First-principles data

hydroxylated ($\bar{1}$11) surface of monoclinic HfO$_2$ with 2.3 terminal and 2.3 bridging OH groups per nm², surface Hf atom (bonded to 6 O, and to Cl of the adsorbate; 1.5 Å below the adsorbate-free surface's top heavy atom) beside intact adsorbed SiCl2, adsorbed at an areal density of 0.76/nm²
functional: r2SCAN on r2SCAN+rVV10 geometries
remark: at best metastable, as a reacted form is lower; less sure, as electrons probably drifted into a level that the hole pulls down
atoms-in-molecules (AIM) charge on Hf with the core vacancy present and its charge counted: 2.77 e